With r²SCAN, we obtain for KBiClF$_{7}$ in C2/m, #12 a formation enthalpy of -1.98 eV per atom. With r²SCAN, we obtain for marcasite-type FeSe2 in Pnnm a mass density of 7.19 g/cm³ and a cohesive energy of 3.54 eV per atom. Experimentally, it has a density of 7.134 g/cm³ (300 K). Calculations on Ni2TeBr2 in R3m with r²SCAN yield a calculated energy gap of 1.22 eV. Calculations on Fe$_{2}$OCl$_{4}$ in C2/m, #12 with r2SCAN+rVV10 yield a calculated E$_{g}$ (direct) of 1.34 eV.